First-principles data

* Cd2HgO3 (Cc): PBEsol+D3 (remark: doubtful: it includes the strain energy of another functional's geometry) E$_{mix}$ (ref. HgO and CdO, both C2/c) -6.413 meV atom⁻¹